First-principles data

Ga₂As₂HBr in R3m, #160 was studied in r2SCAN+rVV10, where its magnetic moment equals 0.0 μB/atom.
IrAl₄ in Cmmm, #65 was studied in r²SCAN, where its magnetic moment equals 0.0 μB/atom.